Crystal  System  Theory  Remark  Zr 3d5/2 BE (vs. E_vac of the adsorbate-free surface, one-point calibration to experiment) [eV]
bare, unpassivated (-111) surface of the monoclinic polymorph of ZrO2  surface Zr atom (bonded to 6 O, and to F of the adsorbate; 0.8 Å below the adsorbate-free surface's top heavy atom) beside intact adsorbed HF, coverage 0.75 per nm²  PBEsol ΔSCF on r2SCAN+rVV10 geometries  its lab check passed, but had no case like this; its calibration, in a metal, may not carry over; at best metastable, as a reacted form is lower; less sure for a transition metal in a compound  186.50